Calculated properties

Within transition-state theory on HSE06-D3(BJ)//r2SCAN+rVV10, the reaction Si-H* + Ru(dmbd)(CO)3 → Si-Ru(CO)3(dmbd·H)* (Ru(dmbd)(CO)3 = tricarbonyl(2,3-dimethylbutadiene)ruthenium) on Si(100)-(2×1) with H-Si-Si-H surface dimers (one H per dimer atom) (1.18 nm² slab cell, gas phase at 10 Pa) (remark: r2SCAN+rVV10 missed its lab check on sticking probabilities; the saddle may be that of another motion) is found to have an Arrhenius activation energy for reaction from the adsorbed state (250 °C) of 1.41 eV, a log10 of the forward rate constant from the adsorbed state (s⁻¹) at 250 °C of -1.1, a log10(k_−1/s⁻¹) for the reverse step at 250 °C of 0.4 and a base-10 logarithm of the per-site forward rate in s⁻¹ at 250 °C, assuming no reverse reaction of -9.4.
the gas-phase protolysis Ir(C2H4)2Cp + HCl → Ir(C2H4)2Cl + CpH was studied in ωB97X-D3(BJ), where its reaction entropy ΔS$_r$ (298 K, 1 bar) equals 41.4 J/(mol K) and its ΔZPE_rxn equals 5.9 kJ/mol.
Within ωB97M-V/SMD//B3LYP-D4, the second TS of hydrolytic Ga–As bond scission by H2O in aqueous GaCl$_2$(H$_2$O)-AsH$_2$ (a molecular model of GaAs) (3 further explicit waters, in pure water, hydrolysis; at this point: Ga-As breaks) is found to have a Ga-As WBO (bond to leaving group) of 0.55, an IAO charge on the central Ga atom of 0.91 e and an IAO charge on the leaving As of 0.35 e.
Within PBE0-D3(BJ), the gas-phase reaction Cd(OiPr)2 → CdH(OiPr) + Me2CO (remark: not checked against measurements) is found to have a ΔH$_{rxn}$ at 298 K of 43.0 kJ/mol and a ΔrS(298 K, 1 bar) of 181 J/(mol K).
The removal of one surface atom as SiF4(g) on NH$_2$/NH-bearing a-Si$_3$N$_4$ + 6.9 HF(ads)/nm² in a rearranged geometry (cell area 1.16 nm²) was studied in HSE06//r2SCAN+rVV10 (remark: not checked against measurements; a rebuilt layer, which a real surface needn't reach; an upper bound; one patch of a glass that a learned potential made), where its removal energy at the easiest site found, with any ligands taken from the surface equals 4.12 eV.
Within transition-state theory on optB88-vdW//r2SCAN+rVV10, the reaction O-[C3H9Si]* + Ta(NtBu)(NMe2)3 → O-Ta(NtBu)(NMe2)2* + [C3H9Si]NMe2 (Ta(NtBu)(NMe2)3 = (tert-butylimido)tris(dimethylamido)tantalum) at a full inhibitor layer of (dimethylamino)trimethylsilane (bound by SiMe3(NMe2) + H* → SiC3H9* + C2H7N; 0.7 per nm²) on methylated amorphous SiO2 (a model of SiOCH), with 2.8 Si-CH3 and 1.4 OH per nm² (1.45 nm² cell, gas at 10 Pa) (remark: not checked against measurements; from a constrained structure, not a true saddle; one patch of a glass that a learned potential made; the slab may have a lower form; with estimated vibrations) is found to have a log10 of the net turnover frequency in s⁻¹ at 150 °C, neglecting competing reactions of -12.3, a log10 of the net turnover frequency in s⁻¹ at 250 °C, neglecting competing reactions of -10.6 and a log10 of the net turnover frequency in s⁻¹ at 350 °C, neglecting competing reactions of -9.4.
Within r2SCAN+rVV10, Lu/Nb co-substituted ZrO$_2$ (monoclinic, P21/c) with cation fractions of 6.25% and 6.25%, respectively (relaxed lattice parameters and positions (zero stress), one Zr$_{28}$Lu$_2$Nb$_2$O$_{64}$ SQS, no configurational averaging) (remark: not checked against measurements) is found to have a bulk modulus (Voigt–Reuss–Hill average) of 164 GPa and a Hill average of the shear modulus, μ$_H$ of 91 GPa.
An O atom (bonded to 1 In, 1 Ga and 1 Zn; 2.74 Å from the defect) at an O vacancy (charge 0; the missing O was bonded to 1 In, 1 Ga and 2 Zn; nearest metals Ga at 1.6 Å, Zn at 1.9 Å, Zn at 2.5 Å, In at 2.5 Å and Ga at 3.5 Å) in InGaZnO$_4$ quenched into the amorphous state at 3 K ps⁻¹ was studied in r2SCAN meta-GGA (remark: not checked against measurements; a learned potential made the glass; with the core hole its sign may differ), where its O 1s binding energy shift without final-state effects, relative to the O average in the defect-free film equals -0.12 eV and its initial-state O 1s core-level binding energy shift relative to the same atom in the defect-free structure equals 0.11 eV.
Se on O's site in monoclinic HfO2 (P21/c) (on the O site with 3 Hf neighbours at a mean 2.08 Å, net spin 0 μB at charge +2 and 1 μB at charge +1) was studied in HISS (remark: it has rearranged away from the named sites; one charge is never the lowest (negative U); such values missed their lab check), where its structural relaxation energy of the q = +2 state from the atomic positions of the q = +1 state equals 2.20 eV, its Huang–Rhys factor for lattice relaxation after the charge-state change +1 → +2, evaluated in charge state +2 equals 56, its effective vibrational quantum ħΩ at charge +2 along the generalized coordinate Q between charge states +2 and +1 equals 36 meV, its structural relaxation energy of the q = +1 state from the atomic positions of the q = +2 state equals 2.23 eV, its Huang–Rhys factor for lattice relaxation after the charge-state change +2 → +1, evaluated in charge state +1 equals 90 and its effective vibrational quantum ħΩ at charge +1 along the generalized coordinate Q between charge states +2 and +1 equals 22 meV.
Interstitial phosphorus in Ru (P6$_3$/mmc) (most favorable position, P 6-fold coordinated by Ru, with respect to P in gaseous P2) was studied in r2SCAN meta-GGA (remark: not checked against measurements; the small cell strains the interstitial, raising its energy), where its E$_{sol}$ (no ZPE) equals 2.40 eV and its zero-point-corrected energy of solution ΔE$_{sol}$ equals 2.47 eV.
Within RPBE on rescaled rev-vdW-DF2 geometries, C diffusion into the Ir(111) surface (starting at the energetically preferred surface site and ending at the preferred site in the first 2.15 Å below the surface, 1.7 C atoms/nm²) is found to have an overall electronic energy barrier (w/o ZPVE) of 1.73 eV.
Within r2SCAN+rVV10, ZrO$_2$:Ce (6.25 cat%) in the monoclinic P21/c phase (epitaxial constraint: polar phase (001), biaxial strain +1%, orientation of lowest energy for this phase, 1 SQS, Zr$_{30}$Ce$_2$O$_{64}$) is found to have an average effective coordination number of Ce of 6.7, an average length of bonds to Ce of 2.261 Å, an average effective coordination number of Zr of 6.8, an average length of bonds to Zr of 2.153 Å, an average effective coordination number of O of 3.4 and an average length of bonds to O of 2.158 Å.
Within ωB97M-V/C-PCM//B3LYP-D4, the aqueous cleavage of the Si-O bond of SiH2(OH)-OSiH3 (a cluster model of hydrogen silsesquioxane) by water (helped by H3PO4) (extra explicit waters: 3, etchant: 1 M, mechanism: direct (no adduct), path: alternative to the lowest found) (remark: this method missed its lab check) is found to have an overall free-energy barrier ΔG‡ (25 °C, largest climb from the reactants or any earlier minimum) of 88.1 kJ/mol.
Within r2SCAN+rVV10, monoclinic (P21/c) HfO2 with Ce on 6.25% of the cation sites (clamped to the polar phase's (001) plane at -2% biaxial strain, in its own lowest orientation, one quasi-random Hf30Ce2O64 cell) is found to have a unit-cell angle β of 97.9 °, a volume/cation of 33.78 Å^3 and a σ$_∥$ (mean in-plane stress, tensile positive) of -10.0 GPa.
Within a mean-field microkinetic model on r2SCAN+rVV10//rev-vdW-DF2 (worse than guessing on published processes), AB-type thermal ALD of Rh on the Rh(111) substrate with Rh(acac)(cod) (A) and SiH$_4$ (B) (doses: 10 Pa for 2 s then 100 Pa for 10 s, with 5 s purges, acac: acetylacetonate, cod: 1,5-cyclooctadiene) (remark: this model missed its lab check; the model has no sink for the precursor's carbon, so any that stays limits growth; the slab's lower magnetic state isn't used; no growth of Rh, with solid Si favoured; that may be false, as this functional puts deposition too far uphill) is found to have a net areal density of Rh atoms added per cycle at 200 °C of 0.00 atoms/nm², a net areal density of Rh atoms added per cycle at 300 °C of 0.00 atoms/nm² and a net areal density of Rh atoms added per cycle at 400 °C of 0.00 atoms/nm².
Within PBEsol on rescaled r2SCAN geometries, a free-standing 0.47 nm diameter [111] nanowire of Au (Fm$\bar{3}$m) (periodic cell containing 7 atoms) (remark: not checked against measurements) is found to have an energy per atom relative to the bulk crystal at 0 K of 1.362 eV/atom and a surface excess energy based on nominal area at 0 K of 1.49 J/m2.
Within RPBE, O migration by the interstitial mechanism in alpha-Ti (P63/mmc) (path: the lowest for long-range travel) (remark: the same calculation in PBEsol missed its lab check) is found to have a volume of migration, defined as +∂E$_m$/∂p of 6.0 Å^3, a slope of migration energy vs. tensile biaxial strain in the (001) plane of -58 meV/%, a minimum strain derivative of the migration barrier over orientations, uniaxial stress along [100] (tensile strain positive) of -27 meV/% and a max. dE_m/dε over orientations (uniaxial stress ∥ [100], tensile ε > 0) of -13 meV/%.
Within r2SCAN+rVV10, an isolated slab with 6 metal-atom layers built from bulk ferroelectric Pca21 ZrO$_2$ in the (001) orientation (polar axis along c, uptake of 1 NH$_3$ per face per 27 Å² cell, face polarity as cut) (remark: not checked against measurements; the film left that phase as it relaxed, and what it became depends on the search) is found to have a mean M–(μ_1-NH$_3$) distance on the P− side of 2.36 Å, an average Bader charge of NH$_3$ coordinated to 1 cation on the negatively polarized surface of 0.07 e, a mean d(M–O_2c) at the P⁻ surface of 1.99 Å, a mean Bader charge q$_B$ of oxygen with 2 cation neighbours at the negatively polarised face of -1.25 e, a mean d(M–O_4c) at the P⁻ surface of 2.22 Å and a mean Bader charge q$_B$ of oxygen with 4 cation neighbours at the negatively polarised face of -1.38 e.
Within r2SCAN on r2SCAN+rVV10 geometries, Si in place of Zr at the 180° domain wall on (100) in polar orthorhombic (Pca21) ZrO2 (with the tetragonal pattern reversed and the polar layers in register, charge 0, defect at (0, 0, 0) of the non-polar parent's cell, one defect per 51 Å² of wall, wall moving with oxygen crossing the cation plane) (remark: not checked against measurements) is found to have a DW migration barrier, defect-free, same wall area of 0.071 eV.
the polar orthorhombic Pca2_1 phase of HfO$_2$ with 12.5% of its cations replaced by Al plane by plane in adjacent planes normal to its a axis and 3.12% of its O sites vacant for charge compensation (uniform P → −P switching, O through the cation planes via Pbcm, unstressed Hf$_{28}$Al$_4$O$_{62}$ cell) was studied in DFT (PBEsol) (remark: the same calculation in r2SCAN+rVV10 missed its lab check; real films switch at far lower fields), where its intrinsic coercive field from max. dE/dP along the path, forward switching equals 17.2 MV/cm and its E$_c$,int from the path's maximum slope, backward direction equals 12.8 MV/cm.
Within ωB97M-V/SMD//B3LYP-D4 with no outer waters, aqueous [Cu(C2H3N)(H2O)3]⁺ (distorted tetrahedral, singlet, ligand bound by 1 N; ligand, in any protonation state: acetonitrile) is found to have a Cu–ligand Wiberg bond order (N donor) of 0.28 and a Wiberg bond index (WBI) of the Cu–water bond of 0.09.
Within PBEsol ΔSCF on r2SCAN+rVV10 geometries, a C atom (in C4H12N2Zr; bonded to 3 H and N; one of 4 alike) of the adsorbed product of the step O-H* + O-Zr(NMe2)3* → (O)2Zr(NMe2)2* + HNMe2 (earlier: Zr(NMe2)4 binds at O-H and loses NMe2 as HNMe2) on hydroxylated α-Al2O3(0001), with 15.3 bridging OH per nm² (coverage 0.73 per nm²) (remark: not checked against measurements; the product may have lower forms) is found to have a core-level shift (CLS) of C 1s relative to C with 3 H and one N as bonded neighbours in the isolated Zr(NMe2)4 molecule of -1.22 eV.
a vacancy of O at the 180° domain wall on (10-10) in wurtzite ZnO (the zigzag inversion boundary IDB*, charge +2, one defect per 201 Å² of wall, wall moving held flat) was studied in PBEsol on r2SCAN+rVV10 geometries (remark: not checked against measurements), where its DW migration barrier, defect-free, same wall area equals 2.845 eV.
Within transition-state theory on ωB97M-V//r2SCAN+rVV10, the reaction Ge-H* + Ru(tmm)(CO)3 → Ge-Ru(CO)3(tmm·H)* (Ru(tmm)(CO)3 = tricarbonyl(trimethylenemethane)ruthenium) on Si$_{0.5}$Ge$_{0.5}$(100)-2×1 surface with one hydrogen atom bonded to each end of every dimer (1.22 nm² slab cell, gas phase at 10 Pa) (remark: r2SCAN+rVV10 missed its lab check on sticking probabilities; from a constrained structure, not a true saddle; one random arrangement of the alloy; with estimated vibrations) is found to have an Arrhenius activation energy for reaction from the adsorbed state (250 °C) of 1.74 eV, a log10 of the forward rate constant from the adsorbed state (s⁻¹) at 250 °C of -4.5, a log10(k_−1/s⁻¹) for the reverse step at 250 °C of -9.5 and a log10 γ (γ = reaction probability per collision) at 250 °C of -17.4.
A free-standing 0.61 nm thick (110) film of NiAl (Pm-3m) (3 atomic layers, 300 K, current along [001]) was studied in r2SCAN meta-GGA (remark: not checked against measurements), where its ballistic electrical conductance per unit transverse length equals 9.31 G₀/nm, its area-specific ballistic conductance G$_{bal}$/A equals 1.19 ×10¹⁵ S/m², its specific ballistic conductance (G/A) divided by its bulk value equals 1.20 and its ratio of electrical conductivity to that of the bulk for a common constant relaxation time equals 0.959.
A full inhibitor layer of ethanethiol (bound by EtSH → C2H5S* + ½ H2) on clean Cu(111) (lateral cell area 1.48 nm², 6.1 molecules per square nanometre) was studied in optB88-vdW//r2SCAN+rVV10 (remark: r2SCAN+rVV10 missed its lab check on layers' densities and losses), where its mean reaction energy, ΔE$_{rxn}$, per molecule equals -1.17 eV and its adsorption reaction energy of the weakest-bound molecule in the layer (negative = exothermic) equals -1.28 eV.
scission of chemisorbed SiFN(CH$_3$)$_2$ into adsorbed N(CH$_3$)$_2$ and adsorbed SiF on CsCl-type RuSi(110) with Ru/Si termination was studied in RPBE//rev-vdW-DF2, where its activation barrier relative to the adsorbed reactant equals 1.02 eV.
Within ωB97M-V/SMD//B3LYP-D4, neutral Si–N hydrolysis of Si(NH$_2$)$_2$F-N(SiH$_3$)$_2$ (Si3N4 cluster model) in water (associative pathway in pure water, 3 extra explicit H2O) (remark: this method missed its lab check) is found to have an electronic energy of the sixth intermediate relative to the separated reactants (adduct) of -62.0 kJ/mol, an electronic energy of the seventh transition state relative to the separated reactants (Si-N breaks) of -53.9 kJ/mol and an electronic energy ΔE of the product complex referenced to the free reactants of -114.0 kJ/mol.
the gas-phase reaction Al(iPr-amd)(CH3)2 → Al(CH3CH(CH2)NC(CH3)NCH(CH3)CH3)(CH3) + CH4 (iPr-amd: N,N'-diisopropylacetamidinate) was studied in r2SCAN+rVV10//PBE0-D3(BJ) (remark: not checked against measurements), where its Δ$_r$H(298 K) equals 133.2 kJ/mol.
an isolated neutral Rb–Hg atom pair (head-on impact, CM-frame energies, lowest electronic state obtained) was studied in scalar-relativistic r2SCAN (remark: not checked against measurements), where its internuclear separation at closest approach for E = 1000 eV equals 0.719 Å and its internuclear separation at closest approach for E = 3000 eV equals 0.523 Å.
an extra In atom in amorphous SiO2 with one OH group to six Si (Fermi level at mid-gap) was studied in r2SCAN meta-GGA (remark: not checked against measurements; the glass is a bond-switching model), where its stable charge state q equals 1 e.
F in place of one Ti atom in the top plane of the Si/Ti-terminated C54-TiSi2(131) surface (axes a < b < c, F relaxes off the site) was studied in rev-vdW-DF2 (remark: this method missed its lab check on pure metals; metastable, as the impurity lies lower away from the site), where its F_Ti defect formation energy with chemical potentials fixed by gas-phase HF minus ½ H$_2$ for F and the elemental solid for Ti equals 0.56 eV.